First-principles data

Rh(111) surface step HCOOH(a) → COOH(a) + H(a) (1.9 MeCp/nm² preadsorbed), A = 1.57 nm²
functional: RPBE//rev-vdW-DF2
remark: not checked against measurements
ΔrE for separately adsorbed species: -0.50 eV

the reaction Cu(cyclo[CCH2CH2CHCHCH2CH2CH])* → Cu* + cyclo[CCH2CH2CHCHCH2CH2CH]* on Al/Cu-terminated θ-CuAl2(101)
functional: r2SCAN+rVV10//rev-vdW-DF2
remark: this method puts whole depositions too far uphill
ΔrE for separately adsorbed species: -0.12 eV

reaction Rh(PF3)* → Rh* + PF3* on Al/Rh-terminated RhAl(110) precovered with 11.9 Al per nm², A = 1.01 nm²
functional: RPBE//rev-vdW-DF2
remark: this method puts whole depositions too far uphill
ΔrE for separately adsorbed species: 0.50 eV

amorphous phase of Nb2O5, reaction Nb-O + HBr → Nb-Br + H-O of one molecule with one Nb-O bond, one typical bond, r = 1.94 Å, θ(Nb–O–Nb) = 166°, nearest neighbors of attacked Nb: 7 O, of leaving O: 2 Nb
functional: r2SCAN on r2SCAN+rVV10 geometries
remark: the same calculation in r2SCAN+rVV10 missed its lab check on reaction energies; a learned potential made the glass; other bonds change too; the search is unsure in glasses with a metal; the attacked bond doesn't fully break
energy change on reaction, starting from the free gas and the gas-free glass (negative when favoured): 0.59 eV

reaction PtF6* + H* → PtF5* + HF* on the Pt(111) surface
functional: rev-vdW-DF2
remark: this method puts whole depositions too far uphill
ΔrE for separately adsorbed species: -0.76 eV

phosphosilicate glass with one P to eight Si (modelled as Si32P4O74), reaction Si-O + H2S → Si-SH + H-O of one molecule with one Si-O bond, mean over 3 typical bonds
functional: PBE0-D3(BJ) on r2SCAN+rVV10 geometries
remark: the same calculation in r2SCAN+rVV10 missed its lab check on reaction energies; the glass is a bond-switching model
energy change on reaction, starting from the free gas and the gas-free glass (negative when favoured): 1.25 eV

amorphous Si3N4 with 4.3 F and 4.3 NH per nm², etch step (*N)SiF3 + CH3F(g) → *N(CH3) + SiF4(g) (CH3F breaking the last Si-N back bond; once the site has reacted with 2 HF), at the Si that starts bonded to F at 1.57, F at 1.58, F at 1.58 and N at 1.67 Å, whose 1.67 Å bond breaks, 1.16 nm² cell
functional: r2SCAN+rVV10
remark: not checked against measurements; its edge-sharing tetrahedra may be unusually reactive; one patch of a glass that a learned potential made; one site of one small amorphous model; the surface is metastable, as it has a lower form
energy of the separated products relative to the separated reactants: -0.63 eV
E(adsorbed products) − E(separated reactants): -0.99 eV
energy required to desorb the volatile reaction product: 0.36 eV

the reaction HN(CH3)2* → N(CH3)2* + H* on Al-terminated D023-ZrAl3(110)
functional: optB88-vdW//rev-vdW-DF2
remark: not checked against measurements
ΔrE for separately adsorbed species: -0.70 eV